{"compound": "trigonal SnSi5C6", "space_group": "P3m1, no. 156", "system": "P(C) (site 6 of 6), with 16.7% phosphorus", "method": "GGA-PBE", "⟨d_NN⟩ (dopant site, 3-fold coordination) [angstrom]": 2.184, "relative change in mean atomic volume [%]": 21.61}